Calculated properties

At the r2SCAN meta-GGA level, MnPdSi (Pnma) shows a total magnetic moment per atom of 1.09 μB/atom.
At the r2SCAN meta-GGA level, La2RuCu3Ge4 (P-4m2) shows a total magnetic moment per atom of 0.00 μB/atom.
According to r2SCAN meta-GGA, V12NiGe3 (Pmmm) has a total magnetic moment per atom of 0.00 μB/atom.
According to r²SCAN+rVV10, Cs6OsP4 (P6_3mc) has a total magnetic moment per atom of 0.00 μB/atom.
At the r²SCAN+U+rVV10 level, MnMo2F12 (P-1) shows a total magnetic moment per atom of 0.00 μB/atom.
At the r²SCAN+U level, BaFe2Nb2O9 (Fmm2) shows a total magnetic moment per atom of 0.00 μB/atom.
At the r2SCAN meta-GGA level, CeAu4Zn2 (I4/mmm) shows a total magnetic moment per atom of 0.00 μB/atom.
At the r²SCAN+U level, NaMgUBr6 (P-31c) shows a total magnetic moment per atom of 0.33 μB/atom.
According to r2SCAN meta-GGA, WCr3Ni12 (P4/mmm) has a total magnetic moment per atom of 0.53 μB/atom.
According to r²SCAN+rVV10, La5In2Te2 (Cmce) has a total magnetic moment per atom of 0.31 μB/atom.
At the r2SCAN meta-GGA level, Fe2Ni8Al (C2/m) shows a total magnetic moment per atom of 0.94 μB/atom.
At the r²SCAN+U+rVV10 level, MgMn5Cl12 (C2/m) shows a total magnetic moment per atom of 0.28 μB/atom.
At the r2SCAN meta-GGA level, SrAg2RhF8 (P2/m) shows a total magnetic moment per atom of 0.08 μB/atom.
At the r2SCAN meta-GGA level, Zr3Fe4Ge4 (Immm) shows a total magnetic moment per atom of 0.00 μB/atom.
At the r²SCAN+U level, Li4Fe3TeO12 (P2) shows a total magnetic moment per atom of 0.00 μB/atom.
According to r²SCAN+U, MgMn2(PO4)2 (Amm2) has a total magnetic moment per atom of 0.00 μB/atom.
According to r2SCAN meta-GGA, CaAgF6 (P-1) has a total magnetic moment per atom of 0.00 μB/atom.
At the r²SCAN+U level, YbNiO3 perovskite (P2_1/c) shows a total magnetic moment per atom of 0.00 μB/atom.
At the r2SCAN meta-GGA level, MgFe4P12 (Im-3) shows a total magnetic moment per atom of 0.09 μB/atom.
At the r²SCAN+U level, Na2Ni3Cl8 (R-3m) shows a total magnetic moment per atom of 0.00 μB/atom.
At the r²SCAN+rVV10 level, CeAm2P3 (Immm) shows a total magnetic moment per atom of 2.17 μB/atom.
At the r2SCAN meta-GGA level, Li4Pu3HfS8 (R-3m) shows a total magnetic moment per atom of 1.00 μB/atom.
According to r2SCAN meta-GGA, BaAuGe (P6_3/mmc) has a total magnetic moment per atom of 0.05 μB/atom.
According to r2SCAN meta-GGA, CrRuRh2 (I4/mmm) has a total magnetic moment per atom of 0.00 μB/atom.
At the r2SCAN meta-GGA level, Rb4NaCd3F12 (Im-3m) shows a total magnetic moment per atom of 0.05 μB/atom.
At the r²SCAN+U level, RbCrMoF6 (C2/c) shows a total magnetic moment per atom of 0.00 μB/atom.
At the r2SCAN meta-GGA level, CrSb2O2Se3 (I4/mmm) shows a total magnetic moment per atom of 0.00 μB/atom.
According to r2SCAN meta-GGA, Li2PuAlH8 (P-1) has a total magnetic moment per atom of 0.00 μB/atom.
According to r2SCAN meta-GGA, Ce3V2N6 (I4/mmm) has a total magnetic moment per atom of 0.00 μB/atom.
At the r²SCAN+U level, Na2FeCl4 (Pbam) shows a total magnetic moment per atom of 0.00 μB/atom.
At the r2SCAN meta-GGA level, CoPt2Cu (Pmmm) shows a total magnetic moment per atom of 0.68 μB/atom.
At the r²SCAN+rVV10 level, SrAg4Br8 (R-3m) shows a total magnetic moment per atom of 0.15 μB/atom.